Relaxed structures from a DFT study of the aqueous equilibrium [Ag(C2H4NO2)(H2O)2] ⇌ [Ag(C2H4NO2)(OH)]⁻ + H2O + H⁺; ligand, in any protonation state: glycinate

They can include metastable forms and fragments. Learned potentials proposed many of the starting structures.

A dissolved species (1 Ag, 2 C, 5 H, 1 N and 3 O atoms, charge -1, singlet), relaxed in B3LYP-D4 in a continuum of water:
12
pbc="F F F"
Ag 1.661 1.306 0.181
N 0.426 -0.425 -0.043
C -1.029 -0.197 0.004
C -1.89 -1.461 -0.172
O -1.31 -2.564 -0.352
O -3.138 -1.282 -0.123
H 0.667 -0.88 -0.928
H 0.685 -1.102 0.679
H -1.289 0.267 0.967
H -1.306 0.521 -0.783
O 2.808 3.019 0.415
H 3.715 2.799 0.155

A dissolved species (1 Ag, 2 C, 5 H, 1 N and 3 O atoms, charge -1, singlet), relaxed in B3LYP-D4 in a continuum of water:
12
pbc="F F F"
Ag 0.097 -0.263 -1.794
N 0.646 0.805 -0.02
C -0.221 0.605 1.157
C -0.22 -0.838 1.679
O 0.665 -1.627 1.258
O -1.108 -1.112 2.533
H 0.688 1.804 -0.237
H 1.603 0.53 0.218
H 0.105 1.249 1.994
H -1.249 0.896 0.902
O -0.432 -1.343 -3.487
H -0.575 -0.706 -4.203

A dissolved species with 12 outer waters (1 Ag, 2 C, 29 H, 1 N and 15 O atoms, charge -1, singlet), relaxed in B3LYP-D4 in a continuum of water:
48
pbc="F F F"
Ag 1.043 0.786 0.531
N -0.278 1.486 2.06
C -1.723 1.254 1.841
C -1.95 -0.22 1.491
O -2.096 -0.527 0.28
O -1.924 -1.05 2.45
H -0.11 2.497 2.122
H 0.037 1.057 2.939
H -2.297 1.516 2.744
H -2.055 1.887 1.008
O 2.272 0.138 -1.038
H 3.212 0.179 -0.808
O -2.036 -0.335 5.07
H -1.998 -0.562 4.106
H -2.978 -0.371 5.293
O 0.122 4.349 1.104
H 1.064 4.572 1.104
H -0.047 3.973 0.207
O 2.614 3.18 -4.544
H 2.08 2.6 -3.945
H 3.15 2.566 -5.066
O 1.232 -0.136 4.148
H 1.522 -0.803 3.479
H 2.051 0.288 4.442
O -0.347 -0.496 -3.839
H -0.176 -0.738 -4.761
H 0.204 -1.118 -3.304
O -1.057 -2.797 -0.803
H -0.22 -2.498 -1.235
H -1.467 -1.977 -0.425
O -0.462 -3.291 1.878
H -1.05 -2.543 2.15
H -0.588 -3.307 0.902
O -0.542 3.306 -1.37
H 0.057 2.715 -1.896
H -0.784 4.02 -1.978
O 1.942 -2.082 2.298
H 1.084 -2.546 2.108
H 2.215 -1.703 1.448
O 1.201 -1.957 -2.105
H 1.86 -2.603 -2.4
H 1.712 -1.194 -1.669
O 1.093 1.676 -2.839
H 1.636 1.143 -2.184
H 0.543 0.995 -3.291
O -2.599 -3.609 -2.929
H -2.064 -3.337 -2.142
H -3.095 -4.385 -2.631

A dissolved species with 12 outer waters (1 Ag, 2 C, 33 H, 1 N and 17 O atoms, charge -1, singlet), relaxed in B3LYP-D4 in a continuum of water:
54
pbc="F F F"
Ag -1.522 0.333 -1.124
N -0.287 1.906 -1.913
C 0.787 2.431 -1.053
C 1.987 1.498 -0.946
O 2.173 0.658 -1.87
O 2.753 1.661 0.045
H -0.967 2.66 -2.073
H 0.1 1.644 -2.822
H 0.39 2.635 -0.052
H 1.176 3.386 -1.454
O -2.916 -1.006 -0.253
O -2.96 0.66 1.926
O 1.071 -1.869 -1.736
H -3.81 -0.794 -0.558
H -2.913 0.092 2.728
H -2.992 0.026 1.162
H 1.401 -0.952 -1.85
H 0.359 -1.981 -2.41
O 0.602 -1.887 0.95
H 1.496 -2.061 1.333
H 0.721 -1.908 -0.032
O -2.617 -1.276 3.913
H -1.813 -1.084 4.42
H -2.314 -1.848 3.159
O -2.447 3.949 -1.484
H -3.293 3.667 -1.861
H -2.484 3.663 -0.539
O -0.046 0.638 1.925
H 0.161 -0.249 1.551
H -1.021 0.689 1.914
O -2.64 -3.23 -1.695
H -2.73 -2.409 -1.124
H -2.179 -3.872 -1.135
O -2.396 3.249 1.19
H -2.605 2.33 1.485
H -2.996 3.815 1.698
O 4.417 -0.885 -2.113
H 3.608 -0.316 -2.039
H 4.079 -1.761 -2.354
O 4.524 -0.331 0.635
H 3.895 0.417 0.468
H 4.658 -0.688 -0.271
O -0.963 -2.235 -3.572
H -0.757 -2.912 -4.233
H -1.602 -2.666 -2.945
O -1.934 -2.672 1.677
H -0.984 -2.492 1.486
H -2.403 -2.113 1.009
O 3.111 -2.192 2.024
H 3.656 -1.532 1.517
H 3.525 -3.05 1.847
O 2.309 3.499 2.014
H 3.172 3.918 2.149
H 2.458 2.847 1.284
